DFT results

ordered Sr3Hg2Sn0.5Ge1.5 in C2 by PET-MAD-S 1.6 (machine-learned potential) → polycrystalline shear wave velocity 1.810 km/s, θD from the mean sound velocity 192.0 K
IrRh4 (110) in I4/m, 12.7 Å film by DFT (PBEsol) → calculated electronic band gap 0.0 eV
Pt2Au13 in P-1, neutral vacancy on the Au sublattice (site 6 of 7), 30-atom cell, Au-rich by r2SCAN meta-GGA → formation enthalpy 0.7 eV
Sc4Te4Se in C2/m, (110) surface, 11.3 Å film by DFT-LDA → calculated electronic band gap 0.0 eV